compound; symmetry; functional; direction-averaged linear CTE at room temperature (MLIP) [10⁻⁶/K]; MLIP-predicted mode-averaged Gruneisen parameter at room temperature; (∂P/∂T)_V at room temperature from a machine-learned interatomic potential [MPa/K]; linear thermal expansion coefficient along the a axis at room temperature from a machine-learning potential [10⁻⁶/K]; linear thermal expansion coefficient along the b axis at room temperature from a machine-learned potential [10⁻⁶/K]; coefficient of linear thermal expansion parallel to c at room temperature (machine learning force field) [10⁻⁶/K]
bismuth oxide fluoride; #129; a learned potential, quasi-harmonic to first order, on a structure that the potential relaxed and DFT didn't; 22.6; 3.46; 8.58; 22.2; 22.2; 23.5
LiBeTiF7; #146; a learned potential, quasi-harmonic to first order, on a structure that the potential relaxed and DFT didn't; 21.7; 0.39; 0.81; 40.0; 40.0; -14.7